Calculated properties

the reaction MoHCp(CO)3* + O* → MoHCp(CO)2* + CO2* on Mo(110) | rev-vdW-DF2 (remark: this method missed its lab check; only an estimate, as no saddle converged) | activation barrier from the separately adsorbed reactants 1.70 eV
the reaction Ta(CH3O)2* + H* → Ta(CH3O)* + CH3OH* on N-terminated ε-TaN(10-11) | r2SCAN+rVV10//rev-vdW-DF2 (remark: the same calculation in rev-vdW-DF2 missed its lab check; the saddle is only one stage's, and another may be higher; DFT didn't follow the whole path) | activation barrier from the separately adsorbed reactants 3.04 eV
the reaction SiCH3* + H* → CH4* + Si* on Cu(111) | r2SCAN+rVV10//rev-vdW-DF2 (remark: the same calculation in rev-vdW-DF2 missed its lab check; only an estimate, as no saddle converged) | activation barrier from the separately adsorbed reactants 2.05 eV
step in which adsorbed NH3 and adsorbed O react to give adsorbed NH2 and adsorbed OH on Co(0001) | rev-vdW-DF2 (remark: this method missed its lab check; a lower minimum lies just before the saddle) | activation barrier from the separately adsorbed reactants 0.91 eV
H2* + O* → OH* + H* on Ru(0001) (11.8 O/nm² precoverage), in-plane cell area 1.02 nm² | optB88-vdW//rev-vdW-DF2 (remark: the same calculation in rev-vdW-DF2 missed its lab check on clean surfaces' barriers; a stray imaginary mode, so a lower structure may lie near) | activation barrier from the separately adsorbed reactants 0.97 eV
surface reaction TiCpCl3(ads) + AlH2(ads) → TiCpCl2(ads) + AlH2Cl(ads) on Al-terminated γ-TiAl(110) | optB88-vdW//rev-vdW-DF2 (remark: the same calculation in rev-vdW-DF2 missed its lab check) | activation barrier from the separately adsorbed reactants 0.31 eV
reaction Ir(C2H4)2(Cp)* + H* → Ir(C2H4)2* + CpH* on Ir(111) | r2SCAN+rVV10//rev-vdW-DF2 (remark: the same calculation in rev-vdW-DF2 missed its lab check; the path may rise further; only an estimate, as no saddle converged) | activation barrier from the separately adsorbed reactants 1.24 eV
adsorbed NH2 + adsorbed O → adsorbed NH + adsorbed OH on Si-terminated tetragonal WSi2(112) | rev-vdW-DF2 (remark: this method missed its lab check; the surface itself rearranges) | activation barrier from the separately adsorbed reactants 1.15 eV
the reaction RhCl(PF3)2* + Zn(C2H5)* → Rh(PF3)2* + Zn(C2H5)Cl* on Rh(111) | RPBE//rev-vdW-DF2 (remark: only an estimate, as no saddle converged; a reactant or product has no intact minimum) | activation barrier from the separately adsorbed reactants 0.51 eV
the reaction CCHCH(O)CH2CC* + O* → CCCH2CH(O)CC* + OH* on W(110) | RPBE//rev-vdW-DF2 | activation barrier from the separately adsorbed reactants 1.91 eV
the reaction MoCl* + H* → Mo* + HCl* on Si-terminated hexagonal MoSi2(10-11) | RPBE//rev-vdW-DF2 (remark: the saddle is mainly another motion than the bond's breaking) | activation barrier from the separately adsorbed reactants 2.23 eV
H2* + Cl* → HCl* + H* on the mixed aluminum–iridium-terminated (110) surface of IrAl | RPBE//rev-vdW-DF2 (remark: only an estimate, as no saddle converged) | activation barrier from the separately adsorbed reactants 1.46 eV
the reaction Nb(CH3)3Cl2* + SiH3* → Nb(CH3)3Cl* + SiH3Cl* on Si-terminated NbSi2(10-12) | RPBE//rev-vdW-DF2 (remark: the barrier may be too low, as DFT didn't follow the whole path) | activation barrier from the separately adsorbed reactants 0.83 eV
formation of NH2* and HF* from NH3* and F* on the Si-terminated (011) facet of PtSi (unit cell with b < a < c) | RPBE//rev-vdW-DF2 (remark: the saddle is mainly another motion than the bond's breaking; the top lies below the separated reactants or products) | activation barrier from the separately adsorbed reactants 1.39 eV
reaction TiBr2* + H* → TiBr* + HBr* on Si-terminated C54-TiSi2(111) | r2SCAN+rVV10//rev-vdW-DF2 (remark: the same calculation in rev-vdW-DF2 missed its lab check) | activation barrier from the separately adsorbed reactants 1.49 eV
the reaction BH3* + Cl* → BH2* + HCl* on Ni(111) | optB88-vdW//rev-vdW-DF2 (remark: the same calculation in rev-vdW-DF2 missed its lab check; probably too high; only an estimate, as no saddle converged) | activation barrier from the separately adsorbed reactants 1.77 eV
reaction Ni(tmeda)Cl2* + Si* → Ni(tmeda)Cl* + SiCl* on Ni-terminated δ-Ni2Si(100) (axes b < a < c), tmeda: tetramethylethylenediamine | optB88-vdW//rev-vdW-DF2 (remark: the same calculation in rev-vdW-DF2 missed its lab check; the surface itself rearranges) | activation barrier from the separately adsorbed reactants 0.83 eV
the reaction H2* + I* → HI* + H* on Al/Sc-terminated Al3Sc(111) | rev-vdW-DF2 (remark: this method missed its lab check; a lower path, on which other bonds change too, may exist) | activation barrier from the separately adsorbed reactants 1.57 eV